compound, space group, functional, result
La2HfZrP4, P2/m, r²SCAN, states at Fermi level with spin-orbit coupling 0.38 per eV per atom; cohesive energy with spin-orbit coupling 5.74 eV/atom
V2Pt9Ga, P4/mmm, r²SCAN, states at Fermi level with spin-orbit coupling 0.60 per eV per atom
Y5PtAu2, Pbam, r²SCAN, states at Fermi level with spin-orbit coupling 0.81 per eV per atom
Y3IrAg2, P-3m1, r²SCAN, states at Fermi level with spin-orbit coupling 0.68 per eV per atom